- rutile TiO2 with 1 Ti replaced by Mg and 2 interstitial hydrogen in a supercell of 16 formula units, lowest arrangement found, stress-free, space group P-1, the ideal rutile cell's axes a ≤ b: PBEsol on r²SCAN+rVV10 geometries (remark: not checked against measurements; the rutile cell can't hold a distortion that may lower it) ⟨Z*aa⟩ of Ti 5.77 e, mean Born effective charge Z*bb of Ti 5.94 e, mean titanium Born dynamical charge along c 7.26 e, ⟨Z*aa⟩ of Mg 2.49 e, mean Born effective charge Z*bb of Mg 2.41 e, mean magnesium Born dynamical charge along c 2.51 e
- rutile TiO2 with 2 Ti replaced by Y and 2 interstitial hydrogen in a supercell of 8 formula units, lowest arrangement found, stress-free, space group Ima2, the ideal rutile cell's axes a ≤ b: PBEsol on r²SCAN+rVV10 geometries (remark: not checked against measurements) ⟨Z*aa⟩ of Ti 5.60 e, mean Born effective charge Z*bb of Ti 5.60 e, mean titanium Born dynamical charge along c 6.29 e, ⟨Z*aa⟩ of Y 4.24 e, mean Born effective charge Z*bb of Y 4.24 e, mean yttrium Born dynamical charge along c 4.63 e
- periodic anatase TiO2/SnO2 (001) heterostructure, 3 and 1 cation planes in turn, stress-free, space group P-4m2, the ideal anatase cell's axes a ≤ b: PBEsol on r²SCAN+rVV10 geometries (remark: not checked against measurements) ⟨Z*aa⟩ of Ti 6.49 e, mean Born effective charge Z*bb of Ti 6.49 e, mean titanium Born dynamical charge along c 5.26 e, ⟨Z*aa⟩ of Sn 4.00 e, mean Born effective charge Z*bb of Sn 4.00 e, mean tin Born dynamical charge along c 5.19 e
- rutile-structured TiO2, (001) film clamped to the lattice of SnO2, space group I-4, the ideal rutile cell's axes a ≤ b: PBEsol on r²SCAN+rVV10 geometries (remark: not checked against measurements) ⟨Z*aa⟩ of Ti 5.41 e, mean Born effective charge Z*bb of Ti 5.41 e, mean titanium Born dynamical charge along c 7.45 e, ⟨Z*aa⟩ of O -2.70 e, mean Born effective charge Z*bb of O -2.70 e, mean oxygen Born dynamical charge along c -3.72 e
- rutile TiO2–ZrO2 with (100) superlattice ordering, 2 and 2 cation planes in turn, stress-free, space group Pc, the ideal rutile cell's axes: PBEsol on r²SCAN+rVV10 geometries (remark: not checked against measurements) ⟨Z*aa⟩ of Ti 5.29 e, mean Born effective charge Z*bb of Ti 5.96 e, mean titanium Born dynamical charge along c 5.99 e, ⟨Z*aa⟩ of Zr 6.27 e, mean Born effective charge Z*bb of Zr 5.71 e, mean zirconium Born dynamical charge along c 6.49 e
- Ge-doped rutile TiO2 (1 Ge replacing Ti in 8 formula units), (001) film at +2% biaxial strain, space group P-1, the ideal rutile cell's axes a ≤ b: PBEsol on r²SCAN+rVV10 geometries (remark: not checked against measurements) ⟨Z*aa⟩ of Ti 5.69 e, mean Born effective charge Z*bb of Ti 5.71 e, mean titanium Born dynamical charge along c 7.36 e, ⟨Z*aa⟩ of Ge 4.84 e, mean Born effective charge Z*bb of Ge 4.75 e, mean germanium Born dynamical charge along c 5.43 e
- Zr-doped rutile TiO2 (1 Zr replacing Ti in 8 formula units), (110) film clamped to the lattice of IrO2, space group P1, the ideal rutile cell's axes a ≤ b: PBEsol on r²SCAN+rVV10 geometries (remark: not checked against measurements; for one orientation of the dopants) ⟨Z*aa⟩ of Ti 6.34 e, mean Born effective charge Z*bb of Ti 6.35 e, mean titanium Born dynamical charge along c 6.82 e, ⟨Z*aa⟩ of Zr 6.13 e, mean Born effective charge Z*bb of Zr 6.14 e, mean zirconium Born dynamical charge along c 6.84 e
- rutile TiO2–GeO2 with (100) superlattice ordering, 2 and 1 cation planes in turn, stress-free, space group Pnnm, the ideal rutile cell's axes: PBEsol on r²SCAN+rVV10 geometries (remark: not checked against measurements) ⟨Z*aa⟩ of Ti 5.11 e, mean Born effective charge Z*bb of Ti 5.23 e, mean titanium Born dynamical charge along c 7.66 e, ⟨Z*aa⟩ of Ge 5.49 e, mean Born effective charge Z*bb of Ge 5.22 e, mean germanium Born dynamical charge along c 4.45 e
- perovskite SrTiO3/SrHfO3 (111) superlattice, 1 and 1 cation planes in turn, stress-free, space group P21/c, pseudocubic axes a ≤ b ≤ c: PBEsol on r²SCAN+rVV10 geometries (remark: not checked against measurements) ⟨Z*aa⟩ of Ti 6.44 e, mean Born effective charge Z*bb of Ti 6.43 e, mean titanium Born dynamical charge along c 6.43 e, ⟨Z*aa⟩ of O -2.97 e, mean Born effective charge Z*bb of O -2.99 e, mean oxygen Born dynamical charge along c -2.99 e
- anatase TiO2:Pb,F (1 Pb replacing Ti, 2 F replacing O, 8-formula-unit cell), lowest arrangement found, stress-free, space group P-42m, the ideal anatase cell's axes a ≤ b: PBEsol on r²SCAN+rVV10 geometries (remark: not checked against measurements) ⟨Z*aa⟩ of Ti 6.22 e, mean Born effective charge Z*bb of Ti 6.22 e, mean titanium Born dynamical charge along c 5.66 e, ⟨Z*aa⟩ of Pb 3.01 e, mean Born effective charge Z*bb of Pb 3.01 e, mean lead Born dynamical charge along c 3.90 e
- rutile TiO2 with 1 Ti replaced by Lu and 1 interstitial hydrogen in a supercell of 8 formula units, lowest arrangement found, stress-free, space group P1, the ideal rutile cell's axes a ≤ b: PBEsol on r²SCAN+rVV10 geometries (remark: not checked against measurements) ⟨Z*aa⟩ of Ti 5.70 e, mean Born effective charge Z*bb of Ti 5.82 e, mean titanium Born dynamical charge along c 6.78 e, ⟨Z*aa⟩ of Lu 4.13 e, mean Born effective charge Z*bb of Lu 4.30 e, mean lutetium Born dynamical charge along c 4.95 e
- anatase-phase TiO2 in which 1 Ga and 1 Ta replace Ti atoms in a cell of 16 formula units, lowest arrangement found, stress-free, space group Pmm2, the ideal anatase cell's axes a ≤ b: PBEsol on r²SCAN+rVV10 geometries (remark: not checked against measurements) ⟨Z*aa⟩ of Ti 6.43 e, mean Born effective charge Z*bb of Ti 6.49 e, mean titanium Born dynamical charge along c 5.57 e, ⟨Z*aa⟩ of Ga 3.98 e, mean Born effective charge Z*bb of Ga 3.87 e, mean gallium Born dynamical charge along c 3.96 e
- a (001) superlattice of rutile TiO2 and GeO2, 2 and 2 cation planes in turn, stress-free, space group P-421m, the ideal rutile cell's axes a ≤ b: PBEsol on r²SCAN+rVV10 geometries (remark: not checked against measurements) ⟨Z*aa⟩ of Ti 6.25 e, mean Born effective charge Z*bb of Ti 6.25 e, mean titanium Born dynamical charge along c 6.44 e, ⟨Z*aa⟩ of Ge 4.26 e, mean Born effective charge Z*bb of Ge 4.26 e, mean germanium Born dynamical charge along c 5.38 e
- rutile TiO2–HfO2 with (001) superlattice ordering, 7 and 1 cation planes in turn, stress-free, space group Pmna, the ideal rutile cell's axes a ≤ b: PBEsol on r²SCAN+rVV10 geometries (remark: not checked against measurements) ⟨Z*aa⟩ of Ti 6.03 e, mean Born effective charge Z*bb of Ti 6.03 e, mean titanium Born dynamical charge along c 7.26 e, ⟨Z*aa⟩ of Hf 5.79 e, mean Born effective charge Z*bb of Hf 5.79 e, mean hafnium Born dynamical charge along c 7.59 e
- anatase-phase TiO2 with 1 Pb substituted for Ti and 2 H inserted interstitially in a cell of 8 formula units, lowest arrangement found, stress-free, space group P2, the ideal anatase cell's axes a ≤ b: PBEsol on r²SCAN+rVV10 geometries (remark: not checked against measurements) ⟨Z*aa⟩ of Ti 6.11 e, mean Born effective charge Z*bb of Ti 6.11 e, mean titanium Born dynamical charge along c 5.59 e, ⟨Z*aa⟩ of Pb 3.11 e, mean Born effective charge Z*bb of Pb 3.11 e, mean lead Born dynamical charge along c 3.60 e
- Zr-doped rutile TiO2 (1 Zr replacing Ti in 8 formula units), (101) film clamped to the lattice of RuO2, space group P-1, the ideal rutile cell's axes: PBEsol on r²SCAN+rVV10 geometries (remark: not checked against measurements; for one orientation of the dopants) ⟨Z*aa⟩ of Ti 6.37 e, mean Born effective charge Z*bb of Ti 6.06 e, mean titanium Born dynamical charge along c 7.35 e, ⟨Z*aa⟩ of Zr 6.30 e, mean Born effective charge Z*bb of Zr 5.92 e, mean zirconium Born dynamical charge along c 7.13 e